Compound & System & Functional & Remark & (+1/-1) charge transition level above the VBM of monoclinic HfO$_2$ [eV] \\
\hline
an O vacancy with added H near the interface of monoclinic HfO2(001) on amorphous SiO2 & 0.2 Å into the monoclinic HfO2 from interface 1 & DFT-r2SCAN & one site in one model; the defect moves or rebonds away from this site; includes a wider rearrangement of the stack; its depth differs with its charge; the same calculation in HSE06 missed its lab check & 3.77 \\